Within EAM (force field), hexagonal TiCu₃ (#194) (remark: without LO-TO splitting) is found to have a top optical phonon of 290 cm⁻¹.